First-principles data

Within r2SCAN+U, Sr₂MnTcO₆ [P3̄m1] is found to have a net magnetization of 0.00 μ_B/atom.
Measurements on Tb3Fe5O12 (Ia-3d) find a saturation moment per atom of 0.91 μB (garnet, 0 K). Tb₃Fe₅O₁₂ garnet was studied in r2SCAN+U (remark: 4f moments left out; the magnetic order is undecided), where its net magnetization equals 0.25 μ_B/atom.
double perovskite Ca₂ScTaO₆ was studied in r2SCAN, where its net magnetization equals 0.00 μ_B/atom.
Within r2SCAN+rVV10, LiDyTe₂ [P2/m] (remark: 4f moments left out) is found to have a net magnetization of 0.00 μ_B/atom.
CsAlSeI₂ [Immm] was studied in PBE, where its net magnetization equals 0.00 μ_B/atom.
MnNbO₄ [I4₁md] was studied in r2SCAN+U, where its net magnetization equals 0.67 μ_B/atom.
Rb2MnOsH6 [P-3m1] was studied in r2SCAN+rVV10, where its net magnetization equals 0.00 μ_B/atom.
Pb2MnWO6 [R3] was studied in r2SCAN+U, where its net magnetization equals 0.00 μ_B/atom.